SiH2(NEt2)2 adsorbed on Ge(100)-(2×1), with one H on each dimer atom, associative (non-dissociative) adsorption at 0.39 nm⁻² / r²SCAN+rVV10 / shortest nonbonded distance from adsorbate Si to surface H: 2.79 Å